[DD-PBE0 on HSE06 geometries] 4H-SiC, defect pair of S substituting for C and vanadium substituting for Si, 4H structure, defect charge 0, electron spin 3/2, C and Si lattice sites both quasicubic, nearly Cs-symmetric: net unpaired spin on all carbon atoms combined = 0.31 electrons, net unpaired spin on all sulfur atoms combined = 0.07 electrons, net unpaired spin on all silicon atoms combined = 0.46 electrons, net unpaired spin on all vanadium atoms combined = 2.15 electrons